Computed values

r²SCAN+rVV10 run on mono-Cl-terminated Si(100)-(2×1) (one Cl bonded to each dimer atom), etch step (*Ge)SiCl3 → *GeCl + SiCl2(g) (SiCl2 leaving; once the site has reacted with 2 Cl2; Ge in place of three of the site's Si neighbours), 1.18 nm² cell (remark: includes the strain of a crowded layer) finished: d_Ge-Cl (new bond, product) = 2.18 angstrom